DFT results

Task: estimate the DFT-r2SCAN result for Sr2RhZn3Ga4 [P-4m2].
Answer: principal EFG component Vzz at the Rh site 1.91 ×10²¹ V/m² and asymmetry parameter η of the Rh EFG tensor 0.00

Task: estimate the r2SCAN+U result for VPO4 [Pnma, No. 62].
Answer: principal EFG component Vzz at the V site 9.51 ×10²¹ V/m², asymmetry parameter η of the V EFG tensor 0.35, modulus of the vanadium nuclear quadrupole coupling e²Qq/h 12.0 MHz, position of the highest-frequency peak in the vanadium NQR spectrum 2.53 MHz, principal EFG component Vzz at the P site 0.98 ×10²¹ V/m² and asymmetry parameter η of the P EFG tensor 0.43

Task: estimate the r2SCAN+U result for Ni3(AsO4)2 [P-1, No. 2].
Answer: principal EFG component Vzz at the As site 4.46 ×10²¹ V/m², asymmetry parameter η of the As EFG tensor 0.20, modulus of the arsenic nuclear quadrupole coupling e²Qq/h 33.5 MHz and position of the highest-frequency peak in the arsenic NQR spectrum 16.9 MHz

Q: What does r2SCAN+U give for Ba2YCu2F11 [P32, No. 145]?
A: The principal EFG component Vzz at the Y site is -8.82 ×10²¹ V/m² and the asymmetry parameter η of the Y EFG tensor is 0.26.

Task: estimate the DFT-r2SCAN result for MnRu5Al6 [Immm, No. 71].
Answer: principal EFG component Vzz at the Mn site 2.77 ×10²¹ V/m², asymmetry parameter η of the Mn EFG tensor 0.99, modulus of the manganese nuclear quadrupole coupling e²Qq/h 22.1 MHz and position of the highest-frequency peak in the manganese NQR spectrum 5.85 MHz

Q: What does DFT-r2SCAN give for Ca2Ni3IrSi4 [P-4m2, No. 115]?
A: The principal EFG component Vzz at the Ca site is 0.86 ×10²¹ V/m², the asymmetry parameter η of the Ca EFG tensor is 0.27, the modulus of the calcium nuclear quadrupole coupling e²Qq/h is 0.845 MHz and the position of the highest-frequency peak in the calcium NQR spectrum is 0.180 MHz.

Task: estimate the r2SCAN+rVV10 result for Fr5AgO2Te [P4/mmm, No. 123].
Answer: principal EFG component Vzz at the Ag site -27.4 ×10²¹ V/m², asymmetry parameter η of the Ag EFG tensor 0.00, principal EFG component Vzz at the O site 8.94 ×10²¹ V/m², asymmetry parameter η of the O EFG tensor 0.00, modulus of the oxygen nuclear quadrupole coupling e²Qq/h 5.53 MHz and position of the highest-frequency peak in the oxygen NQR spectrum 1.66 MHz

Task: estimate the r2SCAN+rVV10 result for SrBi2Cu2O4Te2 [I4/mmm, No. 139].
Answer: principal EFG component Vzz at the O site 9.11 ×10²¹ V/m², asymmetry parameter η of the O EFG tensor 0.85, modulus of the oxygen nuclear quadrupole coupling e²Qq/h 5.64 MHz, position of the highest-frequency peak in the oxygen NQR spectrum 1.53 MHz, principal EFG component Vzz at the Te site -22.2 ×10²¹ V/m² and asymmetry parameter η of the Te EFG tensor 0.00

Task: estimate the DFT-r2SCAN result for Mn2Pd3Pt7 [Fmmm, No. 69].
Answer: principal EFG component Vzz at the Mn site -0.93 ×10²¹ V/m², asymmetry parameter η of the Mn EFG tensor 0.05, modulus of the manganese nuclear quadrupole coupling e²Qq/h 7.44 MHz and position of the highest-frequency peak in the manganese NQR spectrum 2.23 MHz

Q: What does DFT-r2SCAN give for VNiP2 [Pnma, No. 62]?
A: The principal EFG component Vzz at the V site is -0.87 ×10²¹ V/m², the asymmetry parameter η of the V EFG tensor is 0.22, the modulus of the vanadium nuclear quadrupole coupling e²Qq/h is 1.09 MHz, the position of the highest-frequency peak in the vanadium NQR spectrum is 0.232 MHz, the principal EFG component Vzz at the Ni site is -2.46 ×10²¹ V/m² and the asymmetry parameter η of the Ni EFG tensor is 0.61.

Q: What does DFT-r2SCAN give for CaPdAuGe [P4/nmm, No. 129]?
A: The principal EFG component Vzz at the Ca site is -0.71 ×10²¹ V/m², the asymmetry parameter η of the Ca EFG tensor is 0.00, the modulus of the calcium nuclear quadrupole coupling e²Qq/h is 0.703 MHz, the position of the highest-frequency peak in the calcium NQR spectrum is 0.151 MHz, the principal EFG component Vzz at the Pd site is 1.13 ×10²¹ V/m² and the asymmetry parameter η of the Pd EFG tensor is 0.00.

Task: estimate the DFT-r2SCAN result for BiAlGeO5 [C2/c, No. 15].
Answer: principal EFG component Vzz at the Bi site -61.4 ×10²¹ V/m², asymmetry parameter η of the Bi EFG tensor 0.47, modulus of the bismuth nuclear quadrupole coupling e²Qq/h 627 MHz, position of the highest-frequency peak in the bismuth NQR spectrum 103 MHz, principal EFG component Vzz at the Al site -3.67 ×10²¹ V/m² and asymmetry parameter η of the Al EFG tensor 0.37

Q: What does DFT-r2SCAN give for Sr2MnRh3As4 [P-4m2, No. 115]?
A: The principal EFG component Vzz at the Sr site is -0.86 ×10²¹ V/m², the asymmetry parameter η of the Sr EFG tensor is 0.05, the modulus of the strontium nuclear quadrupole coupling e²Qq/h is 6.37 MHz, the position of the highest-frequency peak in the strontium NQR spectrum is 1.06 MHz, the principal EFG component Vzz at the Mn site is 1.66 ×10²¹ V/m² and the asymmetry parameter η of the Mn EFG tensor is 0.46.

Q: What does DFT-r2SCAN give for Tl2Cu2SeS3 [C2, No. 5]?
A: The principal EFG component Vzz at the Tl site is 3.34 ×10²¹ V/m², the asymmetry parameter η of the Tl EFG tensor is 0.89, the principal EFG component Vzz at the Cu site is 1.62 ×10²¹ V/m², the asymmetry parameter η of the Cu EFG tensor is 0.07, the modulus of the copper nuclear quadrupole coupling e²Qq/h is 8.61 MHz and the position of the highest-frequency peak in the copper NQR spectrum is 4.31 MHz.

Q: What does DFT-r2SCAN give for Sr2NiPt4Ga3 [P-4m2]?
A: The principal EFG component Vzz at the Sr site is 2.30 ×10²¹ V/m², the asymmetry parameter η of the Sr EFG tensor is 0.15, the modulus of the strontium nuclear quadrupole coupling e²Qq/h is 17.0 MHz, the position of the highest-frequency peak in the strontium NQR spectrum is 2.83 MHz, the principal EFG component Vzz at the Ni site is -0.32 ×10²¹ V/m² and the asymmetry parameter η of the Ni EFG tensor is 0.00.

Q: What does DFT-r2SCAN give for ScTiCu4ZnGa [P4/mmm, No. 123]?
A: The principal EFG component Vzz at the Zn site is 1.01 ×10²¹ V/m², the asymmetry parameter η of the Zn EFG tensor is 0.00, the modulus of the zinc nuclear quadrupole coupling e²Qq/h is 2.97 MHz, the position of the highest-frequency peak in the zinc NQR spectrum is 0.890 MHz, the principal EFG component Vzz at the Ga site is -0.39 ×10²¹ V/m² and the asymmetry parameter η of the Ga EFG tensor is 0.00.

Task: estimate the r2SCAN+U+rVV10 result for YMnCl6 [C2, No. 5].
Answer: principal EFG component Vzz at the Y site 3.60 ×10²¹ V/m², asymmetry parameter η of the Y EFG tensor 0.40, principal EFG component Vzz at the Mn site 5.39 ×10²¹ V/m², asymmetry parameter η of the Mn EFG tensor 0.05, modulus of the manganese nuclear quadrupole coupling e²Qq/h 43.0 MHz and position of the highest-frequency peak in the manganese NQR spectrum 12.9 MHz

Task: estimate the DFT-r2SCAN result for V5Mo4Cr [P4/mmm, No. 123].
Answer: principal EFG component Vzz at the Cr site -1.25 ×10²¹ V/m², asymmetry parameter η of the Cr EFG tensor 0.00, modulus of the chromium nuclear quadrupole coupling e²Qq/h 4.54 MHz and position of the highest-frequency peak in the chromium NQR spectrum 2.27 MHz

Q: What does r2SCAN+rVV10 give for C12H14O2S [P-1]?
A: The principal EFG component Vzz at the S site is -20.1 ×10²¹ V/m², the asymmetry parameter η of the S EFG tensor is 0.18, the modulus of the sulfur nuclear quadrupole coupling e²Qq/h is 33.7 MHz and the position of the highest-frequency peak in the sulfur NQR spectrum is 16.9 MHz.

Q: What does r2SCAN+rVV10 give for Cs2TlBi2 [C2/c]?
A: The principal EFG component Vzz at the Cs site is 8.68 ×10²¹ V/m², the asymmetry parameter η of the Cs EFG tensor is 0.85, the modulus of the cesium nuclear quadrupole coupling e²Qq/h is 0.720 MHz, the position of the highest-frequency peak in the cesium NQR spectrum is 0.142 MHz, the principal EFG component Vzz at the Tl site is -18.6 ×10²¹ V/m² and the asymmetry parameter η of the Tl EFG tensor is 0.63.

Task: estimate the DFT-r2SCAN result for Ca3Ag4Au4 [Immm].
Answer: principal EFG component Vzz at the Ag site 1.22 ×10²¹ V/m² and asymmetry parameter η of the Ag EFG tensor 0.48

Task: estimate the DFT-r2SCAN result for Ca2La2Ru [P4/mmm, No. 123].
Answer: principal EFG component Vzz at the La site 11.2 ×10²¹ V/m², asymmetry parameter η of the La EFG tensor 0.52, modulus of the lanthanum nuclear quadrupole coupling e²Qq/h 55.8 MHz, position of the highest-frequency peak in the lanthanum NQR spectrum 11.6 MHz, principal EFG component Vzz at the Ru site -10.8 ×10²¹ V/m² and asymmetry parameter η of the Ru EFG tensor 0.00

Task: estimate the r2SCAN+rVV10 result for C23H13Cl2NO [P-1, No. 2].
Answer: principal EFG component Vzz at the O site 13.5 ×10²¹ V/m², asymmetry parameter η of the O EFG tensor 0.37, modulus of the oxygen nuclear quadrupole coupling e²Qq/h 8.35 MHz, position of the highest-frequency peak in the oxygen NQR spectrum 2.44 MHz, principal EFG component Vzz at the N site -7.75 ×10²¹ V/m² and asymmetry parameter η of the N EFG tensor 0.04

Q: What does r2SCAN+rVV10 give for Fr2KInAs2 [Ibam, No. 72]?
A: The principal EFG component Vzz at the Fr site is -17.8 ×10²¹ V/m², the asymmetry parameter η of the Fr EFG tensor is 0.52, the principal EFG component Vzz at the K site is -2.91 ×10²¹ V/m², the asymmetry parameter η of the K EFG tensor is 0.76, the modulus of the potassium nuclear quadrupole coupling e²Qq/h is 4.25 MHz and the position of the highest-frequency peak in the potassium NQR spectrum is 2.32 MHz.